Q: What does r²SCAN with HSE06 band edges give for erbium substituting for zirconium in cubic ZrOS (remark: further charges may be stable; 4f levels left out)?
A: The transition level above valence band (0/-1) is 0.23 eV and the transition level below conduction band (0/-1) is 3.31 eV.

Q: What does DFT-r2SCAN give for a dilute Se dopant in PrRhIn5 in P4/mmm, No. 123 (remark: it replaces In; with a chemical potential of -0.39 eV for the replaced atom)?
A: The heat of solution from its element is -0.49 eV.

Task: estimate the DFT-r2SCAN result for a dilute P dopant in Hf3Si2 in P4/mbm, No. 127 (remark: it replaces Si).
Answer: heat of solution at saturation 0.06 eV and change of volume -2.7 Å³ per solute atom

Task: estimate the DFT-HSE06 result for a defect pair of scandium substituting for zirconium and titanium substituting for zirconium in baddeleyite (ZrO2).
Answer: binding energy (positive if they attract) (Fermi level at mid-gap) 0.10 eV, binding energy (positive if they attract) (Fermi level at the conduction band's bottom) -0.26 eV and binding energy (positive if they attract) (between neutral defects) 0.08 eV

Q: What does r²SCAN with HSE06 band edges give for iron substituting for scandium in Sc2SeS2 in Immm, No. 71?
A: The emission width at 300 K (hole capture at charge -1) is 0.32 eV.

Q: What does r²SCAN+rVV10 with HSE06 band edges give for the hydrogen interstitial in CsAgHfTe3 in P2_1/m, No. 11 (remark: further charges may be stable)?
A: The transition level above valence band (+1/-1) is 0.19 eV and the transition level below conduction band (+1/-1) is 0.59 eV.

Task: estimate the DFT-HSE06 result for the (112) surface of AlVO4 in I-4, No. 82 (terminated by half a plane of O over 2 O and AlV, from the bulk band edges).
Answer: electron affinity 4.64 eV

Q: What does r²SCAN with HSE06 band edges give for a missing sodium atom in Na2Ga2GeO6 in C2/m, No. 12 (remark: further charges may be stable)?
A: The zero phonon line (electron capture at charge 0) is 3.88 eV, the relaxation energy (electron capture at charge 0) is 1.33 eV, the mean phonon energy (electron capture at charge 0) is 61 meV, the lower bound on the Huang Rhys factor (electron capture at charge 0) is 21.8, the classical barrier to nonradiative capture (electron capture at charge 0) is 1.23 eV and the emission peak if radiative (electron capture at charge 0) is 2.56 eV.

Task: estimate the DFT-r2SCAN result for the (10-10) surface of C40 CrSi2 in P6222 (ending in half a plane of Si over Si).
Answer: work function 4.66 eV
As measured, CrSi2 (P6222) has a work function of 3.78 eV.

Q: What does DFT-r2SCAN give for the (110) surface of CaBe13 in Fm-3c, No. 226 (terminated by CaBe over Be)?
A: The work function is 3.17 eV.

Task: estimate the r²SCAN with HSE06 band edges result for a missing beryllium atom in Cd2BeO3 in Cmc2_1, No. 36 (at the defect's most favorable μ limit) (remark: further charges may be stable).
Answer: formation energy with Fermi level at valence band top (charge +4) 2.76 eV, formation energy with Fermi level at valence band top (charge +3) 2.35 eV, formation energy with Fermi level at valence band top (charge +2) 2.20 eV, formation energy with Fermi level at valence band top (charge +1) 3.09 eV, formation energy with Fermi level at valence band top (charge 0) 3.83 eV and formation energy with Fermi level at valence band top (charge -2) 6.99 eV

Q: What does DFT-r2SCAN give for the (0001) surface of Zr3ON in R-3, No. 148 (terminated by O over 3 Zr)?
A: The outer atoms move out from slab middle (O) is -0.32 Å.